When K replacing Na (K(Na)) in NaHf2N3 [P-3m1] (1 in 4) is calculated with HSE12s+SOC, the computed widest band gap in the vicinity of the Fermi level is 2.960 eV and the computed electronic gap between occupied and empty levels is 2.960 eV.